Calculated properties

amorphous InGaZnO4 (cooled at 3 K/ps), In atom (bonded to 5 O and 1 H; to 6 O without the defect; 2.04 Å from the defect) at an O vacancy holding two H (charge +2; as one H on metal and a hydroxyl; the missing O was bonded to 2 In and 1 Ga; nearest metals Ga at 1.9 Å, In at 2.0 Å, In at 2.3 Å, Ga at 3.3 Å and Zn at 3.6 Å) by HSE06 on r2SCAN geometries (remark: such values missed their lab check, which had only other elements; a learned potential made the glass; the sign means little, as η is near 1) -> ¹¹⁵In quadrupole coupling C_Q (eQV_zz/h) -166 MHz